{"compound": "(101) surface of α-cristobalite SiO2 with 4.9 Q³ silanols/nm²", "system": "band of the bend of CH bonded to two O (mixed with the antisymmetric O-C stretch of CH bonded to two O; the higher in wavenumber of 2 such; one mode per cell) at the reacting site after the step O-Ru(C5H5)* + HCOOH → O-Ru(O2CH)* + CpH (earlier: RuCp2 binds at O-H and loses Cp as CpH), slab model with a cell area of 1.6 nm²", "method": "rev-vdW-DF2", "remark": "not checked against measurements; the product may have lower forms", "IIR per cell (E ⊥ surface) [km/mol]": 0.5}